vacuum-separated ZrO2 (101) slab containing 2 cation planes and constructed from the tetragonal structure (space group P42/nmc), Miller indices referred to a 3.6 × 3.6 × 5.2 Å cell, 4 H2O adsorbed per 45 Å² surface cell on each side
functional: r2SCAN+rVV10
remark: not checked against measurements; rough
ΔE(S→T): 5.3 eV

vacuum-separated HfO2 (101) slab containing 5 cation planes and constructed from the tetragonal structure (space group P42/nmc), Miller indices referred to a 3.6 × 3.6 × 5.2 Å cell, 2 H2O adsorbed per 45 Å² surface cell on each side
functional: r2SCAN+rVV10
remark: not checked against measurements; only metastable; rough
ΔE(S→T): 5.4 eV